## pyrochlore Sn2Bi2O7, holes
r2SCAN + spin-orbit coupling results
remark: The holes are so heavy that they may hop rather than move in bands, which the calculation assumes
largest ratio of power factor to scattering time at room temperature: 23 ×10¹⁰ W/(m K² s)
largest ratio of power factor to scattering time at 600 K: 24 ×10¹⁰ W/(m K² s)
largest ratio of power factor to scattering time at 900 K: 22 ×10¹⁰ W/(m K² s)

## antifluorite Na2O, holes
HSE06 + spin-orbit coupling results
remark: The holes are so heavy that they may hop rather than move in bands, which the calculation assumes
largest ratio of power factor to scattering time at room temperature: 40 ×10¹⁰ W/(m K² s)
largest ratio of power factor to scattering time at 600 K: 50 ×10¹⁰ W/(m K² s)
largest ratio of power factor to scattering time at 900 K: 52 ×10¹⁰ W/(m K² s)

## tetragonal In2Ba3O5Se (P4/mmm, tetragonal), holes
r2SCAN + spin-orbit coupling results
remark: The undoped crystal's own electrons and holes change the coefficient by 10 μV/K or more up to 10¹⁹ per cm³ at 900 K, and the second set's often at heavier doping and lower temperature too. Those values hang on the gap, and on giving electrons and holes the same relaxation time. r2SCAN usually makes a gap too narrow. HSE06 gives these bands a gap of 1.31 eV
max. power factor/τ (Seebeck magnitude ≥ 100 μV/K, T = 300 K): 4.4 ×10¹⁰ W/(m K² s)

## monoclinic Al2Cu2TeSe3 (C2, monoclinic), electrons
r2SCAN + spin-orbit coupling results
largest ratio of power factor to scattering time at room temperature: 1.6 ×10¹⁰ W/(m K² s)
largest ratio of power factor to scattering time at 600 K: 4.5 ×10¹⁰ W/(m K² s)
largest ratio of power factor to scattering time at 900 K: 14 ×10¹⁰ W/(m K² s)